Simulation summary

Formula, Symmetry, System, Method, Remark, a_iso(⁹¹Zr) [MHz]
monoclinic ZrO2, P21/c, "N on O's site next to Nb on Zr's site, charge +1, spin 1/2, on the O site with 3 Zr at a mean 2.09 Å, about C1 symmetry, nucleus: Zr with 6 O at 2.03 to 2.27 Å and 1 N at 2.25 Å, 2.25 Å from the atom with the most spin", PBEsol on HSE06 geometries, hardly checked against measurements for such a metal; this charge is never the stable one; the isotropic part is numerically unsure by about 3 MHz; the isotropic part lacks core polarization, 6.73
HfZrO4, Pc, "F on O's site next to Ti on Hf's site, polar orthorhombic phase, Hf and Zr in alternate (001) planes, charge +2, spin 1/2, on the O site with 1 Hf and 2 Zr at a mean 2.11 Å, about C1 symmetry, nucleus: Zr with 7 O at 2.02 to 2.36 Å, 2.36 Å from the atom with the most spin", DD-PBE0 on HSE06 geometries, hardly checked against measurements for such a metal; the isotropic part is numerically unsure by about 3 MHz; the isotropic part lacks core polarization, 3.03
HfO₂ (hafnium oxide), "Pca2₁, no. 29", "Zr incorporated on the Hf sublattice (ZrHf), charge -1, spin 1/2, about C1 symmetry, nucleus: Zr with 7 O at 2.10 to 2.29 Å, part of the defect and with the most spin", r2SCAN on HSE06 geometries, "hardly checked against measurements for such a metal; much of the isotropic part may be the PAW potential's error; the isotropic part is numerically unsure by about 3 MHz; the electron may be partly the host's own; the orbital term is left out, and may be large; the isotropic part lacks core polarization; in a test radical the isotropic part was over 25% off the all-electron value", 63.2